Simulation summary

The (101) face of BaTiO$_3$ (space group P4mm, no. 99) (tetragonal perovskite structure, 17.2 Å slab, relaxed in the 1×1 cell, cut between atomic planes 0.05 Å apart, with O outermost on both sides, on one of the slab's two faces, for the outermost O atom) was studied in r2SCAN (remark: in r2SCAN the structure is unstable, or nearly so, even before it's strained; may depend on the slab's thickness), where its shortest O-Ti distance (the higher of its 2 distinct values) equals 1.733 Å.